First-principles data

| Formula | System | Theory | Remark | Result |
|---|---|---|---|---|
| α-cristobalite SiO2(101) with 4.9 single silanols per nm² | N atom (in C6H19GaN3; bonded to 2 C and Ga; accepting an H bond from O) of reacted Ga(NMe2)3 (turned into C6H19GaN3 (with H from the slab, on O)), coverage 0.61 per nm² | r²SCAN ΔSCF on r²SCAN+rVV10 geometries | not checked against measurements; other products may be lower | core-level N 1s binding-energy shift (relative to N bonded to 2 C and Ga in gaseous Ga(NMe2)3) 0.82 eV; initial-state part of the N 1s shift (relative to N bonded to 2 C and Ga in gaseous Ga(NMe2)3) 1.35 eV; final-state (screening) part of the N 1s shift (relative to N bonded to 2 C and Ga in gaseous Ga(NMe2)3) -0.53 eV |
| GaN (gallium nitride) | substitutional boron impurity at the gallium site (B(Ga)), charge 0, atom: N with 1 B at 1.66 Å and 3 Ga at 2.00 Å, 1.7 Å from the defect | HSE06 ΔSCF on r²SCAN geometries | such values missed their lab check | EB(N 1s) − EB(N 1s, perfect crystal) 0.20 eV |